Computed values

* unsupported (010) nanosheet comprising 6 cationic layers of orthorhombic Pca21-ZrO2, polar axis ∥ c, double-sided NH3 adsorption at 1 per 27 Å² per face: one-shot HSE06 on r²SCAN+rVV10 orbitals and geometries (remark: not checked against measurements) specific surface energy (mean of both faces, relative to the crystal and free NH3 at 0 K) 0.98 J m⁻², formation energy relative to monoclinic P21/c bulk and gas-phase NH3 at 0 K 336.1 meV per cation, polymorph energy of the bulk from which the slab was cut, measured from the monoclinic (P21/c) bulk 62.4 meV per cation, [E(slab + n NH3) − E(bare slab) − n E(NH3)]/n -1.283 eV
* suspended 5-cation-layer-thick membrane cut parallel to the (110) plane of polar orthorhombic HfO2 (Pmn2_1), orientation given for a 3.4 × 5.1 × 3.8 Å bulk cell, each surface carrying 1 adsorbed HF per 47 Å²: r²SCAN on r²SCAN+rVV10 geometries (remark: not checked against measurements) specific surface energy (mean of both faces, relative to the crystal and free HF at 0 K) 0.65 J m⁻², formation energy relative to monoclinic P21/c bulk and gas-phase HF at 0 K 313.0 meV per cation, polymorph energy of the bulk from which the slab was cut, measured from the monoclinic (P21/c) bulk 125.0 meV per cation, [E(slab + n HF) − E(bare slab) − n E(HF)]/n -2.234 eV
* unsupported (110) nanosheet comprising 8 cationic layers of orthorhombic Pca21-Hf0.5Zr0.5O2, polarization along c, alternating Hf and Zr planes, 1 O replaced by NH per 37 Å² cell on each surface: one-shot HSE06 on r²SCAN+rVV10 orbitals and geometries (remark: not checked against measurements) specific surface energy (mean of both faces, relative to the crystal and free NH3 and H2O at 0 K) 2.07 J m⁻², relative energy (references: monoclinic P21/c bulk, free NH3 and free H2O, 0 K) 661.1 meV per cation, polymorph energy of the bulk from which the slab was cut, measured from the monoclinic (P21/c) bulk 66.7 meV per cation, reaction energy relative to the bare film per O replaced by NH, with NH3 consumed and H2O released (negative if favorable) 1.097 eV